DFT results

Task: estimate the r2SCAN + T-matrix and Boltzmann transport result for gold replacing silicon (Au_Si) in 4H-carborundum (polytype 4H, site Si(h), charge state 0, 3 unpaired e⁻, defect conc. 1E20/cm³, avg. over directions) (remark: this method missed its lab check; leaves out scattering by the defect's spin or reorientation).
Answer: lattice thermal conductivity at 300 K (with only the defect's mass change) 137 W/(m K) and lattice thermal conductivity at 300 K (with only the defect's force-constant change) 258 W/(m K)

Q: What does ωB97M-V/SMD//B3LYP-D4 give for the breaking of the silicon-silicon bond in Si(OH)3-SiH2OH (a molecular model of silicon) by liquid water (3 additional explicit water molecules, pure water, associative mechanism) (remark: this method missed its lab check)?
A: The Gibbs energy of the product complex relative to the separated reactants (25 °C) is -118.0 kJ/mol.

Q: What does ωB97M-V//ωB97X-D3(BJ) give for gaseous HfCpH (name: (cyclopentadienyl)hydridohafnium) (remark: a ground state's spin is unsure; spin-contaminated; a structure keeps a stray imaginary mode)?
A: The ground-state spin multiplicity is 1.

Q: What does rev-vdW-DF2 give for the band of the torsion of CH3 bonded to N (mixed with the skeletal bend at Si bonded to two C, N and O; skeletal bend at Si bonded to four O; 2 modes per cell) at the reacting site after the step O-H* + SiMe3(NMe2) → O-SiMe2(NMe2)* + CH4 on a-SiO2 (4.1 OH/nm²) (slab model with a cell area of 1.5 nm²) (remark: such values missed their lab check in r2SCAN+rVV10; one small patch, and a learned potential made the glass; the product may have lower forms; less sure, as it couples to atoms that were held)?
A: The harmonic wavenumber (intensity-weighted mean) is 273 cm-1.

Q: What does PBE0-D3(BJ) on r2SCAN+rVV10 geometries give for the reaction Si-O + HCl → Si-Cl + H-O of one molecule with one Si-O bond in low-k organosilicate glass (SiCOH) with a 1:3 CH3:Si ratio (Si30C10O55H30 supercell) (one typical bond, r = 1.62 Å, θ(Si–O–Si) = 137°, nearest neighbors of attacked Si: 4 O, of leaving O: 2 Si) (remark: the glass is a bond-switching model; the highest of 2 saddles; a higher saddle may lie on the way)?
A: The calculated gap of the cell at Γ (at the transition state) is 7.36 eV.

Task: estimate the HSE06 result for a carbon interstitial defect (C_i) in C-type scandium(III) oxide (remark: a further charge may be stable; a lower state may be missing; this method missed its lab check).
Answer: highest stable charge 4 e and lowest stable charge 0.00 e

Q: What does transition-state theory on optB88-vdW//r2SCAN+rVV10 give for the reaction [C4H10O3P]* + MoCl5 → Cl* + [C4H10O3P]MoCl4* at a full inhibitor layer of butylphosphonic acid (bound by BuPO3H2 → PC4H10O3* + ½ H2; 5.7 per nm²), less one molecule per cell, on clean ruthenium (0001) surface (1.57 nm² slab cell, gas phase at 10 Pa) (remark: not checked against measurements; each molecule is taken to wait as the bound ion; from a constrained structure, not a true saddle; includes a rearrangement of the surface; other bonds change too; the reference layer relaxed to a lower form; the top may be a constrained point on the way into the layer; with estimated vibrations)?
A: The log10 of the reverse rate constant in s⁻¹ (400 °C) is -3.8.

Task: estimate the r²SCAN result for an In atom (bonded to 6 O; 2.52 Å from the defect) at an O vacancy holding two H (charge +2; as one H on metal and a hydroxyl; the missing O was bonded to 3 In and 1 Zn; nearest metals Zn at 1.7 Å, In at 2.2 Å, In at 2.3 Å, In at 2.5 Å and Zn at 3.0 Å) in amorphous InGaZnO4 (remark: not checked against measurements; a learned potential made the glass; without the cell's charged background, about 0.2 eV higher per unit of positive charge; with the core hole its sign may differ).
Answer: initial-state In 1s binding-energy shift (relative to its element's mean in the defect-free film) -0.23 eV and initial-state In 1s binding-energy shift (relative to the same atom without the defect) -0.20 eV

Q: What does HSE06 on r2SCAN+rVV10 geometries give for a free-standing Hf0.5Zr0.5O2 slab (parent phase: polar orthorhombic Pca21, orientation: (011), cation layers: 7) (polar axis along c, alternating Hf and Zr planes, clean surfaces) (remark: not checked against measurements; it may have no barrier to the lower form; only metastable)?
A: The vacuum level at the polarization's positive face minus that at its negative face is -1.97 eV.

Task: estimate the PBEsol on r2SCAN+rVV10 geometries result for anatase-structured TiO2 (film orientation: (101), biaxial strain: +2%, space group: C2/m, axes: ideal anatase cell) (remark: this method missed its lab check).
Answer: optical permittivity along a 7.05, optical permittivity along b 6.66 and optical permittivity along c 6.30

Q: What does r2SCAN+rVV10 give for the reaction Si-C + H2O → Si-OH + H-C of one molecule with one Si-C bond in hydrogenated amorphous SiC with 42 atomic percent hydrogen (simulated as Si40C44H60) (at one typical 1.9 Å bond of the attacked SiC4 unit, leaving-group C attached to 2 H and 2 Si, its other bonds at 106°, 108° and 109° to this one) (remark: the glass is a bond-switching model)?
A: The zero-point correction to the energy of the molecule beside the bond before it reacts (relative to the free gas and the empty glass) is 0.08 eV, the zero-point correction to the transition-state energy (relative to the free gas and the empty glass) is -0.06 eV and the zero-point correction to the reaction energy (from the free gas and the empty glass) is 0.16 eV.

Task: estimate the r2SCAN on HSE06 geometries result for phosphorus replacing aluminum (P_Al) in α-aluminium oxide in R-3c (charge -3, spin 1/2, about C1 symmetry, nucleus: O with 3 Al at 1.77 to 1.83 Å, 2.38 Å from the atom with the most spin) (remark: this charge is never the stable one).
Answer: quadrupole coupling eQVzz/h of ¹⁷O 3.41 MHz and net spin on the atom (in its Voronoi cell) 0.085 electrons